Task: estimate the r2SCAN result for silver at the Σ3 (110) twist boundary in body-centered cubic molybdenum (Mo-site substitution at the site of greatest compression, GB area per solute 0.84 nm²) (remark: this method missed its lab check).
Answer: segregation energy from a substitutional site in bulk Mo (negative if bound) 0.10 eV